First-principles data

Task: estimate the SG4 result for molybdenum on the tungsten site (Mo_W) (site 1 of 2) in Mg3WO6 in R-3 (1 in 4) (remark: doubtful: it includes the strain energy of another functional's geometry).
Answer: substitution energy 1.0 eV

Task: estimate the r2SCAN meta-GGA result for phosphorus on the sulfur site (P_S) in AgInGeS4 in I-4 (1 in 20).
Answer: substitution energy 1.8 eV

Q: What does r2SCAN meta-GGA give for cobalt on the chromium site (Co_Cr) in CrMnPd6 in P4/mmm (1 in 4)?
A: The substitution energy is 0.4 eV.

Task: estimate the r2SCAN meta-GGA result for chlorine on the selenium site (Cl_Se) (site 2 of 2) in Sn6Sb2TeSe3 in P-1 (1 in 9) (remark: doubtful: the cells may differ in a second way, such as a distortion that only some of them made, so their differences needn't come from the stated change).
Answer: substitution energy -0.9 eV

Task: estimate the r2SCAN meta-GGA result for lead on the bismuth site (Pb_Bi) in BaPd4BiP2 in P4/mmm (1 in 4).
Answer: substitution energy -0.1 eV

Q: What does DFT-LDA give for selenium on the sulfur site (Se_S) in TeS2 in C2 (1 in 16) (remark: doubtful: it includes the strain energy of another functional's geometry)?
A: The substitution energy is 0.1 eV.

Q: What does DFT (PBEsol) give for phosphorus on the sulfur site (P_S) (next to 3 Re) in Re3SnS4Te4 in R3m (1 in 16)?
A: The substitution energy is 0.8 eV.

Task: estimate the HSE06 hybrid DFT result for tellurium on the tin site (Te_Sn) in LN-type ZnSnO3 (1 in 8).
Answer: substitution energy 3.4 eV

Q: What does HSE06 hybrid DFT give for vanadium on the nickel site in trirutile-type NiTa2O6 (1 in 4) (remark: doubtful: it includes the strain energy of another functional's geometry)?
A: The substitution energy is -2.3 eV.

Q: What does HSE06 hybrid DFT give for iron on the copper site (Fe_Cu) in MoCuAl4 in P4/mmm (1 in 4)?
A: The substitution energy is 0.9 eV.

Q: What does HSE06 hybrid DFT give for cadmium on the aluminum site (Cd_Al) (site 6 of 7) in Al7P5As2 in Cm (1 in 21) (remark: doubtful: it includes the strain energy of another functional's geometry)?
A: The substitution energy is 2.5 eV.

Q: What does PET-OMat-S (machine-learned potential) give for Zn substituting for Co (13-fold site) in Ti5Co4Pd in P4/mmm (1 in 16)?
A: The substitution energy is 0.6 eV.

Q: What does SevenNet-0 (machine-learned potential) give for silicon on the carbon site (Si_C) in Sr2IrAuC in P4/mmm (1 in 6)?
A: The substitution energy is 1.3 eV.

Task: estimate the HSE06 hybrid DFT result for cerium on the lanthanum site (Ce_La) (next to 12 Al and 4 Ga) in La2GaAl7 in P4mm (1 in 8) (remark: doubtful: the reference from which the result counts may be unsound).
Answer: substitution energy -0.6 eV

Task: estimate the HSE06 hybrid DFT result for zinc on the cobalt site (Zn_Co) in Co2Al3 in I4/mmm (1 in 10) (remark: doubtful).
Answer: substitution energy 1.1 eV

Q: What does HSE06 hybrid DFT give for indium on the germanium site (In_Ge) in CaB2GeO6 in R-3 (1 in 4) (remark: doubtful: it includes the strain energy of another functional's geometry)?
A: The substitution energy is 3.4 eV.

Task: estimate the DFT-LDA result for vanadium on the germanium site (site 1 of 2) in GeS2 in Fdd2 (1 in 12) (remark: doubtful: it includes the strain energy of another functional's geometry).
Answer: substitution energy -0.4 eV

Q: What does r2SCAN meta-GGA give for germanium on the aluminum site (Ge_Al) (site 2 of 3) in InGaAl3P5 in P1 (1 in 12) (remark: doubtful)?
A: The substitution energy is 2.4 eV.

Task: estimate the PET-MAD-S 1.6 (machine-learned potential) result for calcium on the barium site (Ca_Ba) in BaLa2ZnO5 in I4/mcm (1 in 4).
Answer: substitution energy 0.9 eV

Task: estimate the DFT (PBEsol) result for K substituting for Ra in Ra2YOsO6 in Fm-3m (1 in 8) (remark: not the ground state).
Answer: substitution energy 2.3 eV

Task: estimate the r2SCAN meta-GGA result for lead on the indium site (Pb_In) in LiInSi2O6 in C2/c (1 in 4).
Answer: substitution energy 3.1 eV

Q: What does r2SCAN meta-GGA give for scandium on the tantalum site (Sc_Ta) in TaFeCo4 in F-43m (1 in 4)?
A: The substitution energy is -0.6 eV.

Task: estimate the HSE06 hybrid DFT result for zinc on the indium site (Zn_In) in InAsS4 in I-4 (1 in 5) (remark: doubtful: it includes the strain energy of another functional's geometry).
Answer: substitution energy 1.7 eV

Task: estimate the r2SCAN meta-GGA result for cadmium on the calcium site (Cd_Ca) in CaAl2O4 in P21/m (1 in 4).
Answer: substitution energy 4.4 eV

Q: What does PET-OMat-S (machine-learned potential) give for manganese on the tantalum site (Mn_Ta) in Ta2Ni9Al in P4/mmm (1 in 8)?
A: The substitution energy is 0.1 eV.

Q: What does r2SCAN meta-GGA give for nickel on the platinum site (Ni_Pt) (11-fold site) in Pt7ZnSi2 in I4/mmm (1 in 21)?
A: The substitution energy is 0.4 eV.

Q: What does r2SCAN meta-GGA give for tantalum on the yttrium site (Ta_Y) in delafossite YCuO2 in R-3m (1 in 7)?
A: The substitution energy is 5.2 eV.

Task: estimate the HSE06 hybrid DFT result for Li substituting for Zn in La2Rh4ZnGa3 in P-4m2 (1 in 4) (remark: doubtful: it includes the strain energy of another functional's geometry).
Answer: substitution energy 0.4 eV

Task: estimate the MS-PBEl result for Ca substituting for Na in NaLaOsH6 in F-43m (1 in 8) (remark: doubtful: it includes the strain energy of another functional's geometry).
Answer: substitution energy 0.0 eV

Task: estimate the MACE-MPA-0 (machine-learned potential) result for Zr substituting for Y (site 1 of 2) in Y6PAs5 in C2/m (1 in 18).
Answer: substitution energy 0.8 eV

Q: What does r2SCAN meta-GGA give for K substituting for Cs (next to 1 Bi, 4 Cs, 3 Rb and 3 Sb) in Cs4Rb2SbBi in P-6m2 (1 in 16)?
A: The substitution energy is 0.1 eV.

Task: estimate the rVV10 result for silver on the bismuth site (Ag_Bi) (3-fold site) in laitakarite (Bi4Se3) in R-3m (1 in 16).
Answer: substitution energy 1.0 eV